Calculated properties

intermetallic LaGa3 in #12, (001) facet, 6.9 Å thick by HSEsol -> calculated bandgap 0.00 eV
intermetallic Hf2CuZn6 in #164, (0001) facet, 11.1 Å thick by BEEF-vdW -> calculated bandgap 0.00 eV
intermetallic MgLaCuZn in #216, (110) facet, 12.2 Å thick by HSE06 -> calculated bandgap 0.00 eV
hafnium titanium chromium nitride Hf2TiCrN4 in #119, (100) facet, 6.6 Å thick by HSE03 -> calculated bandgap 0.00 eV
barium bismuth oxide BaBi2O6 in #70, (010) facet, 6.1 Å thick by r2SCAN -> calculated bandgap 1.59 eV; vs experiment: bulk BaBi2O6 (PbSb2O6 type, P-31m): band gap = 1.93 eV
intermetallic Mg2ZrIr3 in #65, (010) facet, 13.4 Å thick by r2SCAN+SOC -> calculated bandgap 0.00 eV
TaNiP in Pnma by HSE06 -> calculated bandgap 0.00 eV
Ag2GeS2Se in #36, (100) facet, 11.8 Å thick by HSE06 -> calculated bandgap 2.04 eV
In2Al3P5 in C2 by HSE06 -> calculated bandgap 2.35 eV
Bi3PS3 in P21/m, (010) surface, 6.1 Å film by HSE06 -> calculated bandgap 0.00 eV
tin hafnium selenide SnHfSe3 in #11, ultrathin sheet, number of layers: 2 by N12-SX -> calculated bandgap 0.53 eV
intermetallic CaPd2Sn, (100) surface slab, ~8 Å thick, indexed on the ordered crystal's axes, outermost Sn replaced by Ge by PBEsol -> calculated bandgap 0.00 eV